Compound	Symmetry	Case	Functional	Result
GeSe	-	ultrathin sheet, +2% biaxial strain in its plane	DFT (PBE)	E_vac − E_VBM 4.81 eV
Al₂GaAsSb₂	Pm, #6	-	DFT (PBE)	unit-cell edge length a 6.033 Å; b-axis lattice constant 4.296 Å; lattice parameter c 12.91 Å; crystal density 4.389 g/cc; average nearest-neighbor distance 2.581 Å; conventional unit-cell parameter β 90.05 deg